Crystal, Symmetry, System, Method, Remark, Result
Si-I, -, "Ag interstitial defect, in the lowest form on its migration path", PBEsol, the same calculation in r2SCAN missed its lab check, relaxation volume in charge state +1 with the Fermi level at the valence band maximum 13.6 Å^3; Ω_rel for q = +1 with E_F at the conduction-band minimum 10.6 Å^3
3C-SiC, F-43m, "O on C's site next to interstitial H, in its lowest form at each charge", HSE06, not checked against measurements, "relaxation volume in charge state +1 with the Fermi level at the valence band maximum 3.6 Å^3; Ω_rel for q = +1 with E_F at the conduction-band minimum 3.1 Å^3; lower bound over defect orientations of the formation energy change per unit tensile biaxial strain in the (001) plane, charge +1, Fermi level at VBM -131 meV/%; max. slope of formation energy vs. (001) biaxial tensile strain across orientational variants of the defect, q = +1, E_F = VBM 58 meV/%; minimum ∂E_form/∂ε over orientations, uniaxial tension along [110] with lateral relaxation, charge state +1, Fermi level at E_v -69 meV/%; maximum strain derivative of the defect formation energy over orientations, uniaxial tension along [110], charge state +1, Fermi level at the VBM 33 meV/%"